Calculated properties

We ran DFT-PBE on the (11-20) surface of δ-WN (P-6m2) (5.7 Å film) and found that its mean nearest-neighbor separation is 2.110 Å, its film thickness measured between the outermost atomic centers is 4.143 Å and its shortest interatomic distance d_min is 2.091 Å. We ran DFT-PBEsol on the (111) surface plane of wolfram (W) (Pm3̄n) (6.9 Å thick film) and found that its mean nearest-neighbor separation is 2.594 Å, its film thickness measured between the outermost atomic centers is 5.313 Å and its shortest interatomic distance d_min is 2.570 Å. We ran DFT-PBEsol on the (112̄0) surface plane of MgHgZnTe₃ (P3m1) (4.5 Å thick film) and found that its mean nearest-neighbor separation is 2.643 Å, its film thickness measured between the outermost atomic centers is 2.885 Å and its shortest interatomic distance d_min is 2.553 Å. We ran DFT-PBEsol on the (001) surface plane of cubic zirconium mononitride (11.4 Å thick film) and found that its mean nearest-neighbor separation is 2.231 Å, its film thickness measured between the outermost atomic centers is 9.220 Å and its shortest interatomic distance d_min is 2.162 Å. We ran DFT-PBEsol on the (101) surface plane of Ir₂Cu (I4/mcm) (3.5 Å thick film) and found that its mean nearest-neighbor separation is 2.482 Å, its film thickness measured between the outermost atomic centers is 3.180 Å and its shortest interatomic distance d_min is 2.445 Å. We ran DFT-PBE on the (112̄0) surface plane of SnSi₄C₃Ge₂ (R3m) (7.0 Å thick film) and found that its mean nearest-neighbor separation is 2.052 Å, its film thickness measured between the outermost atomic centers is 7.029 Å and its shortest interatomic distance d_min is 1.807 Å. When the (110) surface plane of half-Heusler NiMnSb (10.3 Å thick film) is calculated with DFT-PBEsol, the mean nearest-neighbor separation is 2.472 Å, the film thickness measured between the outermost atomic centers is 8.442 Å and the shortest interatomic distance d_min is 2.373 Å. We ran DFT-PBE on the (001) surface plane of rock-salt niobium(IV) carbide (9.0 Å thick film) and found that its mean nearest-neighbor separation is 2.146 Å, its film thickness measured between the outermost atomic centers is 6.803 Å and its shortest interatomic distance d_min is 2.052 Å. We ran DFT-r2SCAN on the (100) surface of Sr2MgWO6 (I4/m) (5.5 Å film) and found that its mean nearest-neighbor separation is 1.953 Å, its film thickness measured between the outermost atomic centers is 5.136 Å and its shortest interatomic distance d_min is 1.793 Å. When a sheet of Pt2PBr (R3m) (3 layers) is calculated with PBE+D3(BJ), the mean nearest-neighbor separation is 2.457 Å, the thickness d from the bottommost to the topmost atom is 16.49 Å and the mean interlayer distance is 6.439 Å. When an ultrathin sheet of PbBi₂Se₄ (R3̄m) (2-layer stack) is calculated with rev-vdW-DF2, the mean nearest-neighbor separation is 2.955 Å, the thickness d from the bottommost to the topmost atom is 23.83 Å and the mean interlayer distance is 13.20 Å. We ran DFT (LDA) on the (101̄0) surface plane of rubidium graphite (RbC₈) (P6/mmm) (8.5 Å thick film) and found that its mean nearest-neighbor separation is 1.580 Å, its film thickness measured between the outermost atomic centers is 9.130 Å and its shortest interatomic distance d_min is 1.414 Å.